Calculated properties

formula & space group & functional & ΔE_f [eV atom⁻¹] \\
\hline
Sr₂Pd₃MgBi₄ & P4̄m2, #115 & SevenNet-0 (machine-learned potential) & -0.60 \\
Rb2AuBr7 & I4/mmm & hybrid DFT (HSE06) & -0.92 \\